DFT results

tungsten carbide (WC) (P-6m2, No. 187), P at a vacancy trap on the W sublattice, 3 C and 1 W around P, counting W vacancy formation relative to pure W, P supplied by PH<sub>3</sub> with loss of H<sub>2</sub>
functional: PBEsol on rescaled r2SCAN geometries
remark: not checked against measurements
dissolution energy neglecting zero-point vibrations: 5.35 eV
heat of solution with the ZPE correction calculated in r2SCAN: 5.17 eV